Calculated properties

Q: What does r²SCAN+rVV10//rev-vdW-DF2 give for the reaction Si3H8* + Cl* → SiH3SiH2SiH2* + HCl* on Si-terminated C54-TiSi2(111) precovered with 10.3 Cl per nm² (1.36 nm² cell) (remark: not checked against measurements; the surface itself rearranges; the layer rearranges into a lower form than its reference; an adsorbed state may be short-lived; it may split as it lands; the layer has a lower arrangement that the search missed; may include a further rebuilding of the surface)?
A: The reaction energy (each species adsorbed separately) is 0.92 eV.

Q: What does rev-vdW-DF2//r²SCAN+rVV10 give for the reaction O-TaCl4* + H → O-TaCl3* + HCl (ligand's removal by a hydrogen atom; following O-H* + TaCl5 → O-TaCl4* + HCl; the grafted Ta is bonded to one O and one OH of the surface) on α-cristobalite SiO2(101) with a single-silanol density of 4.9 nm⁻² (1.63 nm² cell) (remark: not checked against measurements)?
A: The reaction energy (from the separated reactants to the separated products) is -0.73 eV, the reaction energy (from the separated reactants to the adsorbed products, before desorption) is -0.79 eV and the desorption energy of the gaseous product is 0.06 eV.

Task: estimate the r²SCAN+rVV10//rev-vdW-DF2 result for the Al(CH2CHCH2)(CH3)2* fragmentation step giving Al(CH3)2* + CH2CHCH2* on a NiAl(110) slab with an Al/Ni mixed termination (remark: this method puts whole depositions too far uphill).
Answer: reaction energy (each species adsorbed separately) -0.12 eV

Task: estimate the ωB97M-V//r²SCAN+rVV10 result for the reaction O-H* + O-AlMe2* → (O)2AlMe* + CH4 (later ligand exchange; following O-H* + AlMe3 → O-AlMe2* + CH4; the grafted Al is bonded to one O and one OH of the surface) on hydroxylated alpha-Al2O3 (0001) surface with 15.3 bridging OH groups per square nanometre (1.37 nm² cell) (remark: not checked against measurements).
Answer: reaction energy (to the separated products) -1.01 eV, reaction energy (to the adsorbed products, before desorption) -1.20 eV and desorption energy of the gaseous product 0.19 eV

Q: What does optB88-vdW//rev-vdW-DF2 give for CH2C(CH)O(a) → CH2C(C)O(a) + H(a) on the Ru(10-11) facet (remark: not checked against measurements)?
A: The reaction energy (each species adsorbed separately) is -0.34 eV.

Q: What does rev-vdW-DF2 give for the reaction Co(tmeda)Cl2* + Al(N(CH3)2)2* → Co(tmeda)Cl* + Al(N(CH3)2)2Cl* on Al/Co-terminated CoAl(110) (tmeda: tetramethylethylenediamine) (remark: this method puts whole depositions too far uphill)?
A: The reaction energy (each species adsorbed separately) is -0.99 eV.

Task: estimate the RPBE//rev-vdW-DF2 result for *SiCl3I → *SiCl2I + *Cl on the Ni/Si-terminated NiSi(111) facet (remark: not checked against measurements).
Answer: reaction energy (each species adsorbed separately) -1.30 eV

Task: estimate the HSE06-D3(BJ)//r²SCAN+rVV10 result for the reaction O-H* + SiH3Me → O-SiH2Me* + H2 (SiH3Me = methylsilane) on a-HfO2 (6.7 OH/nm²) (1.19 nm² cell) (remark: not checked against measurements; one patch of a glass that a learned potential made; other bonds change too).
Answer: reaction energy (from the separated reactants to the adsorbed products) -0.79 eV, reaction energy (from the separated reactants to the separated products) -0.69 eV and desorption energy of the gaseous product 0.10 eV